Simulation summary

- Ta4Ru in I4/m, (100) surface, 7.2 Å film: HSE06 average DOS within approximately ±0.2 eV of the Fermi level 0.587 states/eV per atom
- MoVS₃Se in Pm, no. 6, sheet, 1 layer thick: BEEF-vdW (remark: doubtful) work function 6.19 eV
- ordered Sb₂Se₀.₅Te₂.₅ in Imm2, no. 44: r2SCAN unit-cell edge length a 4.370 Å, b lattice parameter 6.256 Å, unit cell dimension c 22.61 Å
- BaGeP2 in I-42d, neutral Ge-on-P antisite, 32-atom cell, from the pure elements: SOGGA (remark: doubtful: it includes the strain energy of another functional's geometry) formation energy 1.07 eV
- MgZn₂WO₆ in R3, no. 146, Hᵢ⁰, supercell size: 40 atoms: r2SCAN (remark: doubtful) net μ_spin per cell 1 μB, max. atomic spin moment ms 0.425 μB
- Ag3SI in R3, Br substituting for I, 1 in 9: r2SCAN calculated max. energy gap near EF 0.978 eV, calculated electronic gap between occupied and empty levels 0.978 eV [measured: undoped Ag3SI (β, Pm-3m): optical gap = 1.11 eV (298 K, annealed, photoacoustic spectroscopy)]
- SrMgSi4 in P6/mmm: r2SCAN average DOS within approximately ±0.4 eV of the Fermi level 0.416 states/eV per atom
- Mg₂PtGaO₆ in R3, no. 146, Ge_Ga, site fraction 1/4: r2SCAN energy of substitution -0.54 eV